Simulation summary

compound	case	functional	remark	result
amorphous In-Ga-O with In:Ga = 1:1	O atom (bonded to 3 In and 1 Ga; 2.59 Å from the defect) at interstitial H (charge -1; as a hydroxyl; nearest metals Ga at 2.3 Å, In at 2.5 Å, In at 2.7 Å, In at 2.7 Å and In at 2.9 Å)	r2SCAN	such values missed their lab check; a learned potential made the glass; metals trap two of the electrons, and in HSE06 such forms are almost never as stable as charge +1	C_Q(¹⁷O) 4.67 MHz; asymmetry parameter η of the electric field gradient tensor 0.41
amorphous In-Ga-O with In:Ga = 3:1	O atom (bonded to 4 In; 3.45 Å from the defect) at an O vacancy (charge 0; the missing O was bonded to 2 In and 2 Ga; nearest metals Ga at 1.8 Å, In at 1.9 Å, Ga at 2.2 Å, In at 2.7 Å and Ga at 3.3 Å)	HSE06 on r2SCAN geometries	such values missed their lab check; a learned potential made the glass; it may ionize in a larger cell	C_Q(¹⁷O) -1.92 MHz
amorphous phase of In-Ga-Zn-O with 10:1:1 cation stoichiometry	O atom (bonded to 3 In and 1 Ga; 3.40 Å from the defect) at an O vacancy (charge +2; the missing O was bonded to 3 In; nearest metals In at 1.7 Å, In at 2.3 Å, In at 2.4 Å, In at 3.1 Å and In at 3.3 Å)	HSE06 on r2SCAN geometries	such values missed their lab check; a learned potential made the glass; includes a lasting rearrangement of the glass	C_Q(¹⁷O) -2.40 MHz
In2O3 in the amorphous phase	O atom (bonded to 4 In at 2.11 to 2.59 Å) (the higher in coupling of 2 such), defect-free, quenched sample 4	HSE06 on r2SCAN geometries	such values missed their lab check; a learned potential made the glass	C_Q(¹⁷O) 3.99 MHz
amorphous In-Ga-Zn oxide (In:Ga:Zn = 4:2:3)	O atom (bonded to 3 In and 1 Zn; 3.11 Å from the defect) at an O vacancy (charge +2; the missing O was bonded to 2 In, 1 Ga and 1 Zn; nearest metals Ga at 2.0 Å, In at 2.1 Å, In at 2.5 Å, Zn at 2.6 Å and Zn at 3.2 Å)	LAK on r2SCAN geometries	such values missed their lab check; a learned potential made the glass	C_Q(¹⁷O) -1.70 MHz
amorphous InGaZnO4 of low density (5.24 g/cm³)	O atom (bonded to 2 In and 1 Ga; 2.01 Å from the defect) at interstitial H (charge +1; as a hydroxyl; nearest metals Ga at 2.4 Å, Zn at 2.4 Å, In at 3.1 Å, Ga at 3.3 Å and Ga at 3.3 Å)	r2SCAN	such values missed their lab check; a learned potential made the glass	C_Q(¹⁷O) 4.24 MHz; asymmetry parameter η of the electric field gradient tensor 0.24
amorphous phase of In-Ga-Zn-O with 2:1:1 cation stoichiometry	O atom (bonded to 2 In, 1 Ga and 1 Zn; 2.83 Å from the defect) at interstitial H (charge -1; as H on metal; nearest metals In at 1.8 Å, Ga at 2.6 Å, Zn at 2.7 Å, Zn at 2.7 Å and In at 2.7 Å)	r2SCAN	such values missed their lab check; a learned potential made the glass; usually not the lowest form at this charge; includes a lasting rearrangement of the glass	C_Q(¹⁷O) 4.13 MHz; asymmetry parameter η of the electric field gradient tensor 0.48
amorphous phase of In-Ga-Zn-O with 3:2:1 cation stoichiometry	O atom (bonded to 4 In; 3.96 Å from the defect) at an O vacancy holding one H (charge -1; as H on metal; the missing O was bonded to 2 In, 1 Ga and 1 Zn; nearest metals Ga at 2.1 Å, In at 2.1 Å, Zn at 2.4 Å, In at 2.5 Å and In at 3.6 Å)	r2SCAN	such values missed their lab check; a learned potential made the glass; metals trap two of the electrons, and in HSE06 such forms are almost never as stable as charge +1; includes a lasting rearrangement of the glass	C_Q(¹⁷O) -2.13 MHz; asymmetry parameter η of the electric field gradient tensor 0.73
amorphous phase of In-Ga-Zn-O with 2:2:1 cation stoichiometry	O atom (bonded to 2 In and 2 Ga; to 1 In and 2 Ga without the defect; 3.87 Å from the defect) at interstitial H (charge +1; as a hydroxyl; nearest metals Zn at 2.4 Å, In at 2.6 Å, In at 2.7 Å, Zn at 2.8 Å and Ga at 2.9 Å)	r2SCAN	such values missed their lab check; a learned potential made the glass	C_Q(¹⁷O) -4.43 MHz; asymmetry parameter η of the electric field gradient tensor 0.49
amorphous In-Zn-O with In:Zn = 1:1	O atom (neighbours Zn at 1.96 Å (which has 4 O), In at 2.12 Å (5 O), In at 2.13 Å (5 O), In at 2.23 Å (5 O); 3.53 Å from the defect) at an O vacancy (charge +2; the missing O was bonded to 4 In; nearest metals In at 1.8 Å, In at 2.3 Å, In at 2.7 Å, In at 2.7 Å and In at 3.4 Å)	LAK on r2SCAN geometries	such values missed their lab check; a learned potential made the glass; the structure isn't a minimum in HSE06; includes a lasting rearrangement of the glass	C_Q(¹⁷O) -1.77 MHz; asymmetry parameter η of the electric field gradient tensor 0.62
amorphous Ga-Zn-O with Ga:Zn = 1:5	O atom (bonded to 4 Zn at 1.92 to 2.11 Å), defect-free, quenched sample 1	r2SCAN with semicore states	such values missed their lab check; a learned potential made the glass	C_Q(¹⁷O) 2.99 MHz
amorphous phase of In-Ga-Zn-O with 1:3:6 cation stoichiometry	O atom (neighbours Zn at 1.88 Å (which has 3 O), Ga at 1.97 Å (4 O), Zn at 2.04 Å (4 O), Zn at 2.07 Å (4 O); 2.38 Å from the defect) at an O vacancy (charge +2; the missing O was bonded to 1 Ga and 3 Zn; nearest metals Ga at 2.1 Å, Zn at 2.4 Å, Zn at 2.4 Å, Zn at 2.6 Å and Zn at 2.9 Å)	r2SCAN	such values missed their lab check; a learned potential made the glass; includes a lasting rearrangement of the glass	C_Q(¹⁷O) 1.52 MHz; asymmetry parameter η of the electric field gradient tensor 0.27
amorphous phase of In-Ga-Zn-O with 3:1:2 cation stoichiometry	O atom (of a hydroxyl; neighbours Zn at 1.94 Å (which has 4 O), In at 2.13 Å (6 O), In at 2.31 Å (5 O); H at 1.046 Å; 1.05 Å from the defect) at interstitial H (charge +1; as a hydroxyl; nearest metals Zn at 2.3 Å, Zn at 2.4 Å, In at 2.6 Å, In at 2.6 Å and In at 2.8 Å)	LAK on r2SCAN geometries	such values missed their lab check; a learned potential made the glass	C_Q(¹⁷O) -2.82 MHz; asymmetry parameter η of the electric field gradient tensor 0.50
amorphous phase of In-Ga-Zn-O with 5:1:6 cation stoichiometry	O atom (bonded to 1 Ga and 3 Zn; 2.94 Å from the defect) at interstitial H (charge -1; as H on metal; nearest metals Zn at 1.7 Å, Zn at 1.8 Å, Zn at 2.7 Å, Zn at 3.1 Å and Zn at 3.2 Å)	r2SCAN	such values missed their lab check; a learned potential made the glass; usually not the lowest form at this charge	C_Q(¹⁷O) -3.55 MHz; asymmetry parameter η of the electric field gradient tensor 0.23
amorphous In-Ga-Zn oxide (In:Ga:Zn = 3:1:1)	O atom (bonded to 3 In and 1 Ga; 2.87 Å from the defect) at an O vacancy holding one H (charge -1; as H on metal; the missing O was bonded to 3 In; nearest metals In at 1.8 Å, In at 1.9 Å, In at 2.1 Å, Ga at 3.5 Å and In at 3.7 Å)	LAK on r2SCAN geometries	such values missed their lab check; a learned potential made the glass; it may ionize in a larger cell; metals trap two of the electrons, and in HSE06 such forms are almost never as stable as charge +1	C_Q(¹⁷O) 2.00 MHz
amorphous phase of In-Ga-Zn-O with 1:3:2 cation stoichiometry	O atom (bonded to 2 Ga and 2 Zn; 3.21 Å from the defect) at an O vacancy (charge 0; the missing O was bonded to 1 In, 1 Ga and 2 Zn; nearest metals Ga at 1.4 Å, Zn at 1.4 Å, In at 2.5 Å, Zn at 2.7 Å and Zn at 3.4 Å)	r2SCAN	such values missed their lab check; a learned potential made the glass	C_Q(¹⁷O) -2.63 MHz; asymmetry parameter η of the electric field gradient tensor 0.17
amorphous In-Ga-Zn oxide (In:Ga:Zn = 1:1:2)	O atom (bonded to 2 In and 2 Zn; 2.65 Å from the defect) at interstitial H (charge -1; as H on metal; nearest metals Zn at 1.7 Å, Zn at 1.7 Å, Ga at 2.5 Å, Zn at 3.0 Å and Ga at 3.2 Å)	LAK on r2SCAN geometries	such values missed their lab check; a learned potential made the glass; usually not the lowest form at this charge; the sign means little, as η is near 1	C_Q(¹⁷O) 2.08 MHz
amorphous phase of In-Ga-Zn-O with 2:1:3 cation stoichiometry	O atom (bonded to 4 In; 3.38 Å from the defect) at interstitial H (charge -1; as a hydroxyl; nearest metals Zn at 2.5 Å, Zn at 2.6 Å, In at 2.7 Å, In at 2.9 Å and Zn at 2.9 Å)	r2SCAN	such values missed their lab check; a learned potential made the glass; it may ionize in a larger cell; metals trap two of the electrons, and in HSE06 such forms are almost never as stable as charge +1; the sign means little, as η is near 1	C_Q(¹⁷O) 1.00 MHz; asymmetry parameter η of the electric field gradient tensor 0.91
amorphous In-Zn-O with In:Zn = 1:3	O atom (bonded to 1 In and 2 Zn; to 1 In and 4 Zn without the defect; 3.76 Å from the defect) at interstitial H (charge +1; as a hydroxyl; nearest metals Zn at 2.3 Å, Zn at 2.4 Å, Zn at 2.4 Å, Zn at 2.6 Å and Zn at 2.6 Å)	r2SCAN	such values missed their lab check; a learned potential made the glass	C_Q(¹⁷O) 3.21 MHz; asymmetry parameter η of the electric field gradient tensor 0.71
amorphous phase of In-Ga-Zn-O with 1:2:1 cation stoichiometry	O atom (bonded to 3 Ga; 3.68 Å from the defect) at an O vacancy holding one H (charge -1; as H on metal; the missing O was bonded to 1 In, 2 Ga and 1 Zn; nearest metals Ga at 1.8 Å, In at 2.0 Å, In at 2.2 Å, Zn at 2.5 Å and In at 3.2 Å)	r2SCAN	such values missed their lab check; a learned potential made the glass; the structure isn't a minimum in HSE06; metals trap two of the electrons, and in HSE06 such forms are almost never as stable as charge +1	C_Q(¹⁷O) 5.34 MHz; asymmetry parameter η of the electric field gradient tensor 0.81
amorphous In-Zn oxide (In:Zn = 1:5)	O atom (bonded to 1 In and 3 Zn; 3.60 Å from the defect) at an O vacancy holding one H (charge -1; as H on metal; the missing O was bonded to 1 In and 3 Zn; nearest metals Zn at 1.8 Å, Zn at 2.2 Å, In at 2.3 Å, Zn at 2.5 Å and Zn at 3.1 Å)	r2SCAN	such values missed their lab check; a learned potential made the glass; it may ionize in a larger cell; metals trap two of the electrons, and in HSE06 such forms are almost never as stable as charge +1	C_Q(¹⁷O) -2.53 MHz; asymmetry parameter η of the electric field gradient tensor 0.26
amorphous Ga-Zn-O with Ga:Zn = 1:1	O atom (bonded to 2 Ga and 1 Zn at 1.81 to 1.91 Å), defect-free, quenched sample 1	r2SCAN with semicore states	such values missed their lab check; a learned potential made the glass	C_Q(¹⁷O) 5.69 MHz
amorphous In-Ga-Zn oxide (In:Ga:Zn = 1:4:1)	O atom (bonded to 1 In and 2 Ga; 3.91 Å from the defect) at interstitial H (charge +1; as a hydroxyl; nearest metals Ga at 2.5 Å, Zn at 2.5 Å, In at 3.0 Å, Ga at 3.4 Å and In at 3.4 Å)	HSE06 on r2SCAN geometries	such values missed their lab check; a learned potential made the glass	C_Q(¹⁷O) 6.27 MHz
amorphous In-Zn-O with In:Zn = 1:2	O atom (bonded to 2 In and 2 Zn at 2.04 to 2.13 Å) (the lower in coupling of 2 such), defect-free, quenched sample 2	r2SCAN	such values missed their lab check; a learned potential made the glass	C_Q(¹⁷O) 0.80 MHz; asymmetry parameter η of the electric field gradient tensor 0.80